DFT results

AsS3 (space group P1); r2SCAN+rVV10; bulk modulus: 12 GPa
Sr6CuNi4O15 (space group C2); r2SCAN; bulk modulus: 113 GPa
Bi23 Gd1 S6 Se30 (space group Cm, monoclinic); r2SCAN+rVV10; bulk modulus: 29 GPa
CaPb3Ru4O14 (space group R-3m); r2SCAN; bulk modulus: 153 GPa
Heusler Ru2HfSn (space group Fm-3m, cubic); r2SCAN; bulk modulus: 218 GPa
Sr7Ag2O12 (strontium silver oxide) (space group R32, rhombohedral); r2SCAN; bulk modulus: 91 GPa
As2 Ir4 Si3 Te3 (space group P-1, triclinic); r2SCAN+rVV10; bulk modulus: 156 GPa
Ag2 Ba3 Br2 O4 (space group I4/mmm, tetragonal); r2SCAN+rVV10; bulk modulus: 65 GPa
La2Sn (space group I4/mmm); r2SCAN+rVV10; bulk modulus: 48 GPa
Pb10Ir6O27 (space group R3m); r2SCAN; bulk modulus: 135 GPa
Ba4HfO6 (barium hafnium oxide) (space group R-3c, rhombohedral); PBEsol; bulk modulus: 86 GPa
Na-Pt-Cu-Sn compound Na2PtCuSn2 (space group Cccm, orthorhombic); r2SCAN; bulk modulus: 55 GPa
As1 C2 Hf1 Ti2 (space group P63/mmc, hexagonal); r2SCAN; bulk modulus: 201 GPa
Al4 As11 In8 Sb1 (space group Pm, monoclinic); r2SCAN+rVV10; bulk modulus: 64 GPa
Mg7 Se7 Te7 Tl1 Zn6 (space group R3, rhombohedral); r2SCAN; bulk modulus: 46 GPa
LiPr2TaO6 (space group P21/c); r2SCAN; bulk modulus: 113 GPa
Cs2Sc6Te9 (cesium scandium telluride) (space group P-62m, hexagonal); r2SCAN+rVV10; bulk modulus: 33 GPa
MgInF3 (magnesium indium fluoride) (space group Pm-3m, cubic); r2SCAN+rVV10; bulk modulus: 82 GPa
Bi1 Lu1 Pt3 Sn2 Zr2 (space group Imm2, orthorhombic); r2SCAN; bulk modulus: 129 GPa
Sc3HfZrCN4 (space group I4mm); r2SCAN; bulk modulus: 230 GPa
Y-Ni-Zn compound YNi4Zn (space group Cmmm, orthorhombic); r2SCAN; bulk modulus: 151 GPa
Cu1 Na3 Nb2 O12 Sb2 (space group P-1, triclinic); r2SCAN; bulk modulus: 81 GPa
Cr4Mo2O9 (chromium molybdenum oxide) (space group P-3c1, trigonal); r2SCAN+U; bulk modulus: 220 GPa
As1 Ca1 O6 Ta1 (space group Pna21, orthorhombic); r2SCAN; bulk modulus: 155 GPa